Simulation summary

Compound & Case & Method & Remark & Result & experiment \\
\hline
interface of MgS0.5Se0.5 with Zn0.9375Cd0.0625S0.125Se0.875 (substrate: ZnSe(001)) & - & HSE06+SOC & - & band offset CBM(Zn0.9375Cd0.0625S0.125Se0.875) − CBM(MgS0.5Se0.5) -0.520 eV; band offset VBM(MgS0.5Se0.5) − VBM(Zn0.9375Cd0.0625S0.125Se0.875) -0.983 eV; theoretical bandgap of MgS0.5Se0.5 3.801 eV; theoretical bandgap of Zn0.9375Cd0.0625S0.125Se0.875 2.298 eV & - \\
HfZn2 on ZnO(10-10) & - & r²SCAN with HSE06 band edges & this method failed its lab check & n-type barrier height -0.41 eV; p-type barrier height 2.91 eV & - \\
fcc Th(111)/cubic Gd2O3(110) interface & - & r²SCAN+rVV10 & - & minimum distance across the interface d_min 2.26 angstrom; interface dipole Δ 2.72 eV & - \\
P-3m1 Pd3P2S8(0001) on F-43m BAs(111)B & - & r²SCAN+rVV10 with HSE06 band edges & - & band offset VBM(Pd3P2S8) − VBM(BAs) -1.94 eV; band offset CBM(Pd3P2S8) − CBM(BAs) -1.17 eV & - \\
interface of Zn0.625Mg0.375S0.625Se0.375 with Hg0.375Zn0.625S0.75Se0.1875Te0.0625 (substrate: GaAs(001)) & - & HSE06+SOC & - & band offset CBM(Hg0.375Zn0.625S0.75Se0.1875Te0.0625) − CBM(Zn0.625Mg0.375S0.625Se0.375) -1.056 eV; band offset VBM(Zn0.625Mg0.375S0.625Se0.375) − VBM(Hg0.375Zn0.625S0.75Se0.1875Te0.0625) -0.571 eV; theoretical bandgap of Zn0.625Mg0.375S0.625Se0.375 3.113 eV; theoretical bandgap of Hg0.375Zn0.625S0.75Se0.1875Te0.0625 1.487 eV & - \\
tetragonal Mn3Ga(001)/trigonal Er2O2Se(01-11) interface & - & r²SCAN+rVV10 with HSE06 band edges & this method failed a lab check: a barrier's change between two metals on one substrate; 4f levels left out & n-type barrier height 1.11 eV; p-type barrier height 1.86 eV & - \\
crystalline Nb3ScN4–ZrO2 interface, interfacial oxygen 7 nm⁻² & - & r2SCAN & a learned potential made the glass & work function Φ of the detached electrode 5.361 eV & - \\
Cmcm Fe3Al2Si4(010) on Pm-3m CsPbF3(100) & - & r²SCAN+rVV10 & - & minimum distance across the interface d_min 1.72 angstrom; interface dipole Δ -0.03 eV & - \\
P63mc AlN(0001)B on P63mc ZnO(0001)A, fit 3 & - & r²SCAN+rVV10 & this method missed its lab check & band offset CBM(AlN) − CBM(ZnO) 2.66 eV & the interface of AlN with ZnO: conduction band offset 3.29 eV (in size, XPS) \\
interface of Ba0.5Sr0.5HfO3 with BaZrO3 (substrate: Ba0.5Sr0.5HfO3(001)) & - & a dielectric-dependent hybrid+SOC & - & band offset VBM(Ba0.5Sr0.5HfO3) − VBM(BaZrO3) -0.084 eV; theoretical bandgap of Ba0.5Sr0.5HfO3 6.000 eV; theoretical bandgap of BaZrO3 5.262 eV & - \\
Nb(110)/BeAl2O4(101) (olivine structure) interface & - & r²SCAN+rVV10 with HSE06 band edges & - & n-type barrier height 4.03 eV & - \\
P4/mmm FePt(101) on C2/c SrGa4O7(100) & - & r²SCAN+rVV10 & - & minimum distance across the interface d_min 1.96 angstrom; interface dipole Δ -0.96 eV & - \\
B_Ge at the GeO2/Ge(001) heterointerface & 1.55×10¹⁴ cm⁻² & HSE06 & a lone dopant may differ; an idealized interface; this method failed its lab check & energy of segregation from the germanium interior to the interface -2.44 eV & - \\
rhombohedral Bi3Se4(0001)/rhombohedral Bi2Se3(0001) interface & - & r²SCAN+rVV10 with HSE06 band edges & this method failed a lab check: a barrier's change between two metals on one substrate & p-type barrier height 1.03 eV & - \\
RuAl(110) on Y2SiO5(−111) (X2 oxyorthosilicate structure) & - & r²SCAN+rVV10 with HSE06 band edges & - & n-type barrier height 2.69 eV & - \\
PtGe2 on ZnO(000-1) & - & r2SCAN & - & interfacial energy γ 1.05 J m⁻² & - \\
CsCl-type PrCd(111)/hexagonal SrIn2P2(0001) interface & - & r²SCAN+rVV10 & - & minimum distance across the interface d_min 2.83 angstrom; interface dipole Δ -1.80 eV & - \\
TiNi on CdZnTe2(001) & - & r²SCAN with HSE06 band edges & this method failed its lab check & n-type barrier height 0.43 eV; p-type barrier height 1.05 eV & - \\
R3m BaTiO3(11-20) on P61 In2Se3(10-10) & - & r²SCAN+rVV10 & - & work per unit area to separate the interface into two free surfaces 0.67 J m⁻²; minimum distance across the interface d_min 2.10 angstrom; interface dipole Δ -1.33 eV & - \\
F interstitial defect at the TiSi2 (C54)(010) / Si(001) interface & 1.35×10¹⁴ cm⁻² & HSE06 & another sort of site lies lower; the contact is strongly strained; an idealized interface; the same calculation in r2SCAN failed its lab check & energy of segregation from the silicon interior to the interface -1.50 eV; dopant energy at the interface minus that in bulk C54-TiSi2 -2.28 eV; partition energy between C54-TiSi2 and Si (E in C54-TiSi2 minus E in Si) 0.78 eV & - \\
C2/c Ta6S(10-1) on Fm-3m NiSi2(110) & - & r²SCAN+rVV10 & - & work per unit area to separate the interface into two free surfaces 3.45 J m⁻²; minimum distance across the interface d_min 2.47 angstrom; Φ(Ta6S) − Φ(NiSi2) -0.75 eV & - \\
InAlAs2(110)–Ag interface & - & r2SCAN & - & interfacial energy γ 0.75 J m⁻² & - \\
hexagonal AuSn(10-10)/tetragonal Sr3Ti2O7(001) interface & - & r²SCAN+rVV10 & this method failed a lab check: work of separation & work per unit area to separate the interface into two free surfaces 0.75 J m⁻² & - \\
orthorhombic MoO3(100)/hexagonal CaAgP(10-10) heterostructure & - & r²SCAN+rVV10 with HSE06 band edges & - & band offset VBM(MoO3) − VBM(CaAgP) -3.69 eV; band offset CBM(MoO3) − CBM(CaAgP) -0.63 eV & - \\